DFT results

| Crystal | Case | Method | Remark | Result |
|---|---|---|---|---|
| Pca2_1 ZrO₂ (111) slab in vacuum (5 cation layers) | bare slab, in-plane cell relaxed, areas taken before relaxation, polar axis [001] | one-shot HSE06 on r2SCAN+rVV10 orbitals and geometries | not checked against measurements; includes the effect of the field from its faces' net charge | surface excess energy per unit area relative to the parent crystal, averaged over both sides 1.202 J/m²; energy with respect to the bulk monoclinic (P21/c) phase 405.6 meV per cation |
| a free-standing (011) film of 12 cation layers cut from polar orthorhombic (Pca21) HfO2 | polar axis c, bare | one-shot HSE06 on r2SCAN+rVV10 orbitals and geometries | not checked against measurements; includes the effect of the field from its faces' net charge; it may have no barrier to the lower form; only metastable | surface excess energy per unit area relative to the parent crystal, averaged over both sides 1.956 J/m²; energy with respect to the bulk monoclinic (P21/c) phase 449.6 meV per cation |
| vacuum-separated Hf₀.₅Zr₀.₅O₂ (112) slab containing 8 cation planes and constructed from the tetragonal structure (space group P42/nmc) | bare slab biaxially strained by -3%, Hf and Zr on alternating cation planes, indices based on a 3.6 × 3.6 × 5.2 Å unit cell | r2SCAN+rVV10 | not checked against measurements; the film left that phase as it relaxed, and what it became depends on the search | surface excess energy per unit area, averaged over both sides and referenced to the equally strained crystal 1.802 J/m²; energy with respect to strain-free monoclinic bulk (P21/c) 644.1 meV per cation; absolute electrostatic potential energy difference between the vacuum regions on either side of the slab 0.00 eV |